First-principles data

* K4 Pb1 Se2 Sn1 Te2 in Pm, monoclinic: DFT-PBEsol (remark: doubtful) one-third of the trace of the high-frequency dielectric tensor 6.053, mean long-wavelength refractive index 2.460
* Mg4NiRh in Cmmm, -3% biaxial strain in the (010) plane: DFT-r2SCAN (remark: without LO-TO splitting) ω_max(Γ) 337 cm⁻¹
* CrP2 in P-6m2: WC lowest zone-center optical phonon frequency (negative if imaginary) 299.9 cm⁻¹
* Ag4 Ca1 Pd1 in F4̄3m, cubic, (111) in-plane biaxial strain of -0.5%: DFT-HSE06 DOS near EF (about ±0.2 eV) 0.247 states/eV per atom, strain energy 0.398 meV per atom, average of the two in-plane principal stresses (tension taken as positive) -0.677 GPa
* N1 Ni4 in Pm3̄m, cubic: DFT-HSE06 calculated bandgap energy 0.00 eV
* half-Heusler ScPtSb in F-43m: PET-MAD-S 1.6 (machine-learned potential) mean atomic volume 21.4 A^3/atom
* SiSn in I212121: TASK calculated bandgap energy 0.72 eV
* Nb5Pt in Cmmm: DFT-r2SCAN lowest zone-center optical phonon frequency (negative if imaginary) 90.14 cm⁻¹